Computed values

Stillinger-Weber (force field) predicts that ZnCd2S3(100) surface (space group No. 31) (8.0 Å film) has an E_surf of 0.98 J/m².

DFT (r2SCAN) predicts that Ir4RuY5(110) surface (space group No. 123) (9.6 Å film) has an E_surf of 1.55 J/m².